Simulation summary

* BaAu6Si2 (barium gold silicide) in P4/mmm, no. 123: r2SCAN mean Bader effective charge QB of Ba 1.45 e, mean Bader effective charge QB of Au -0.61 e, mean Bader effective charge QB of Si 1.09 e
* CaMg2N2 in P-3m1: r2SCAN avg. Bader vol. (Ca) 12.3 Å³, avg. Bader vol. (Mg) 5.3 Å³, avg. Bader vol. (N) 21.2 Å³
* Ti10CuSn7 intermetallic in P-31m, no. 162: r2SCAN formation energy -0.40 eV per atom
* La3Ga2Sn2 intermetallic in Immm, no. 71: r2SCAN Ga-site Vzz 3.66 ×10²¹ V/m², EFG asymmetry parameter η at the Ga site 0.56, magnitude of the Ga quadrupole coupling constant 15.1 MHz, frequency of the uppermost Ga NQR line 7.94 MHz, Sn-site Vzz -10.8 ×10²¹ V/m², EFG asymmetry parameter η at the Sn site 0.40
* PdF2 in P21/c: r2SCAN+rVV10 ratio of bulk to shear moduli (K/G) 2.68, compressional wave velocity 3.15 km/s, transverse speed of sound 1.57 km/s, average acoustic velocity 1.77 km/s, TD 221 K, lower limit of lattice thermal conductivity 0.62 W m-1 K-1
* CeUO5 (cerium uranium oxide) in C2/c, no. 15: r2SCAN ΔE_hull 47 meV per atom, E_coh 6.77 eV per atom, ρ 6.77 g cm⁻³, DFT+SOC formation energy -3.438 eV per atom
* LaYNiPd in Amm2: r2SCAN La-site Vzz -5.71 ×10²¹ V/m², EFG asymmetry parameter η at the La site 0.36, magnitude of the La quadrupole coupling constant 28.4 MHz, frequency of the uppermost La NQR line 6.01 MHz, Y-site Vzz -1.62 ×10²¹ V/m², EFG asymmetry parameter η at the Y site 0.80
* Mg3In in Pmmm: r2SCAN lightness (L*) 94, a* coordinate in CIELAB color space 0.00, color parameter b* -1, chroma in the CIE L*a*b* colour space 1
* BiScIrO6 (bismuth scandium iridium oxide) in P-31c, no. 163: r2SCAN V/N 13.1 Å3/atom
* empressite (AgTe): r2SCAN+rVV10 mean Bader effective charge QB of Ag 0.16 e, mean Bader effective charge QB of Te -0.16 e
* MgCu3Zn9 in C2/m: r2SCAN ρ × λ (worst axis) 16.0 ×10⁻¹⁶ Ω m²
* C4H6N4 in C2/c, no. 15: r2SCAN+rVV10 elastic modulus c46 2.2 GPa
* Sr2AgGa4Al3 intermetallic in P-4m2, no. 115: r2SCAN minimum gallium–aluminum bond distance d_min 2.56 Å, minimum silver–gallium bond distance d_min 2.66 Å, minimum strontium–aluminum bond distance d_min 3.37 Å
* Rb2Li2CeS4 (rubidium lithium cerium sulfide) in C2/m, no. 12: r2SCAN+rVV10 mean energy of the filled sulfur 3p states measured from the valence band edge -1.15 eV
* LaFeRuSi2 (lanthanum iron ruthenium silicide) in I-4m2, no. 119: r2SCAN G 63.1 GPa, modulus of elasticity in tension 161 GPa, Poisson's ratio ν 0.27, ρ 6.72 g cm⁻³, K 116 GPa, universal anisotropy factor AU 1.1
* BaCaPdO3 (barium calcium palladium oxide) in C2/m, no. 12: r2SCAN avg. Bader vol. (Ba) 22.7 Å³, avg. Bader vol. (Ca) 12.0 Å³, avg. Bader vol. (Pd) 16.1 Å³, avg. Bader vol. (O) 13.5 Å³
* Se2 Te1 in R-3m, no. 166: r2SCAN+rVV10 elastic modulus c11 82.6 GPa, elastic modulus c12 23.2 GPa, elastic modulus c13 14.3 GPa, elastic modulus c33 32.6 GPa, elastic modulus c44 10.0 GPa, elastic modulus c14 -4.0 GPa
* As4 Cu1 H10 O16 in P-1, no. 2: r2SCAN+U+rVV10 largest sphere-integrated spin magnetisation 0.75 μB
* half-Heusler MgNiSb: r2SCAN ε2 at 3 eV excluding the intraband (Drude) term 10, ε2 at 5 eV excluding the intraband (Drude) term 8.7
* Ni2In-type Rb2S: r2SCAN+rVV10 ΔE_hull 29 meV per atom, E_coh 2.78 eV per atom, ρ 3.55 g cm⁻³; vs experimental value: Rb2S (Fm-3m): cohesive energy = 2.75 eV per atom (heats of formation), density = 2.9 g/cm³
* Ti11Rh4Pd9 in Cmmm: r2SCAN electronic density of states at the Fermi level N(EF) 0.63 per eV per atom
* As1 S3 Sb1 in Pnma, no. 62: HSE06 computed smallest valence-to-conduction band separation at the same k-point 2.02 eV, computed Eg^SOC 1.87 eV, computed Eg^dir (with SOC) 1.98 eV; vs experimental value: As1 S3 Sb1 (amorphous): optical gap = 1.87 eV (film, 298 K, indirect allowed Tauc fit, after 532 nm laser illumination, optical transmission)
* Ag4PuF10 (silver plutonium fluoride) in I4/m, no. 87: r2SCAN magnetization 0.11 T, spin polarization at EF 100 %
* Bi1 Si3 Zr5 in P6_3/mcm, no. 193: r2SCAN ρ × λ (worst axis) 40.5 ×10⁻¹⁶ Ω m²
* Sc2Ni2Ag in P4/mbm: r2SCAN R at λ = 450 nm 51 %, R at λ = 550 nm 56 %, R at λ = 633 nm 56 %, R at λ = 650 nm 57 %
* In6SnBi intermetallic in P4/mmm, no. 123, 119Sn nuclear gamma resonance (NGR) spectrum: r2SCAN δIS (Sn, rel. to CaSnO3 or SnO2) 2.81 mm/s, ΔEQ(Sn) 0.25 mm/s, Sn-site Vzz -3.03 ×10²¹ V/m², EFG asymmetry parameter η at the Sn site 0.00
* Pu3Pd4 intermetallic in R-3, no. 148: r2SCAN ρ × λ (worst axis) 36.9 ×10⁻¹⁶ Ω m², charge-current spin polarization Pj -45 %
* ScHfPd4Ga2 in P-6m2: r2SCAN formation energy -0.81 eV per atom
* InPO3 in P-421c: r2SCAN+rVV10 electron effective mass for density of states calculations 1.6 m₀, effective density of states at the conduction band edge at 300 K 5.2e+19 cm^-3, energy difference between the first and second conduction bands 0.18 eV, hole eff. mass 1.2 m₀, hole density-of-states effective mass 1.4 m₀, NV (300 K) 4e+19 cm^-3
* Cu1 F3 O2 in P2/m, no. 10: r2SCAN+rVV10 copper 3d occupation number per atom 8.7, mean energy of the filled copper 3d states measured from the valence band edge -4.39 eV, oxygen 2p occupation number per atom 3.7, mean energy of the filled oxygen 2p states measured from the valence band edge -4.93 eV, fluorine 2p occupation number per atom 5.6, mean energy of the filled fluorine 2p states measured from the valence band edge -3.70 eV
* Ba3CaGe2 in Ibam: r2SCAN elastic modulus c11 29.2 GPa, elastic modulus c12 18.7 GPa, elastic modulus c13 6.8 GPa, elastic modulus c22 48.4 GPa, elastic modulus c23 19.5 GPa, elastic modulus c33 41.1 GPa
* LaGaGe2 (lanthanum gallium germanide) in P4/mmm, no. 123: r2SCAN avg. Bader vol. (La) 20.9 Å³, avg. Bader vol. (Ga) 20.3 Å³, avg. Bader vol. (Ge) 23.3 Å³